Calculations on NbWGeC3 (P3m1) with PBEsol yield a lowest optical phonon at the zone centre (negative if imaginary) of 80.73 cm⁻¹.
Calculations on 1T-palladium diselenide (under uniaxial strain of +2% in the [0001] direction, other dimensions fixed) with rev-vdW-DF2 yield a lowest optical phonon at the zone centre (negative if imaginary) of 122.9 cm⁻¹.
With SOGGA, we obtain for Zr2AgCd (P4/mmm) (keeping the Zr2AgZn lattice) a lowest optical phonon at the zone centre (negative if imaginary) of 114.9 cm⁻¹.
With PET-MAD-S 1.6 (machine-learned potential), we obtain for K2GeBr4 (C2/m) (keeping the K2SnBr4 lattice) a lowest optical phonon at the zone centre (negative if imaginary) of -79.82 cm⁻¹.
With LDA, we obtain for Cs2SnBrI3 (Immm) a lowest optical phonon at the zone centre (negative if imaginary) of 19.26 cm⁻¹.
Calculations on CdNiC2O6 (R-3) (-1% (0001) biaxial strain) with SevenNet-0 (machine-learned potential) yield a lowest optical phonon at the zone centre (negative if imaginary) of 117.5 cm⁻¹.
Calculations on Ba4P2IBr (P2/m) with PBEsol+SOC yield a lowest optical phonon at the zone centre (negative if imaginary) of 46.74 cm⁻¹.
With HSE06, we obtain for CdZn2WAs4 (I-42m) a lowest optical phonon at the zone centre (negative if imaginary) of 45.36 cm⁻¹.
Calculations on Mg3AuAl3Si2 (P-62m) with PBEsol yield a lowest optical phonon at the zone centre (negative if imaginary) of 114.3 cm⁻¹, a resistivity from phonons at 300 K (in the basal plane) of 21.06 μΩ cm, a resistivity from phonons at 300 K (along c) of 14.97 μΩ cm, an electron-phonon coupling constant λ of 0.315 and an electrons' mean free path at 300 K of 10.92 nm.
With PBEsol, we obtain for TaTiGe (P-62m) a lowest optical phonon at the zone centre (negative if imaginary) of 87.34 cm⁻¹.
Calculations on Ca3AlO (Pm-3m) (under uniaxial strain of +1% in the [110] direction, other dimensions fixed) with LDA yield a lowest optical phonon at the zone centre (negative if imaginary) of 144.6 cm⁻¹.
With r2SCAN, we obtain for CuIn (P6_3/mmc) (under uniaxial strain of -1.5% in the [1-100] direction) a lowest optical phonon at the zone centre (negative if imaginary) of 103.7 cm⁻¹.
Calculations on Li2Tl2STe3 (C2) (-0.5% biaxial strain in the (001) plane) with r2SCAN yield a lowest optical phonon at the zone centre (negative if imaginary) of 39.16 cm⁻¹.
Calculations on Hf2CuGe (P4/mmm) with HSEsol yield a lowest optical phonon at the zone centre (negative if imaginary) of 91.43 cm⁻¹.
Calculations on Mg4SnTe5 (Immm) with PBEsol yield a lowest optical phonon at the zone centre (negative if imaginary) of 48.64 cm⁻¹.
Calculations on orthorhombic cadmium stannate (shear strain of +1.2% between the [001] and [010] directions) with CHGNet 0.3.0+D3(BJ) (machine-learned potential) yield a lowest optical phonon at the zone centre (negative if imaginary) of 58.31 cm⁻¹.